1. rhombohedral Mg2Ta3Mo2Si2N10(0001) surface in R3m: DFT (r2SCAN) surface energy 0.04 J/m²
2. tetragonal beryllium molybdate in I-4: G0W0 with the Bethe-Salpeter equation (from r²SCAN) (remark: estimated for the indirect exciton, with the direct one at 4.48 eV) calculated optical gap by G0W0 and the Bethe-Salpeter equation 4.30 eV
3. irarsite (IrAsS) in P2_13, P substitutional on S (PS): a hydrogen-like model (on r²SCAN+rVV10's band mass) (remark: a hydrogen-like estimate) defect's acceptor level, above the valence-band top 0.03 eV, defect's deepest level, from the nearer band edge 0.03 eV
4. trigonal ScAlTe3Cl in P-3m1: r²SCAN+D4 volume 31.4 Å³ per atom